1. Nb2N (P-31m), Cl migration by the interstitial mechanism, at rest Cl takes a site of N and pushes that atom out, at the highest saddle for diffusion in three dimensions, Cl next to 5 Nb and 3 N: r²SCAN d_min(Cl-Nb) 2.30 Å, d_min(Cl-N) 2.41 Å, distance between the Cl atom and the closest Nb site of the perfect lattice 1.72 Å, jump length λ of the chlorine atom 3.55 Å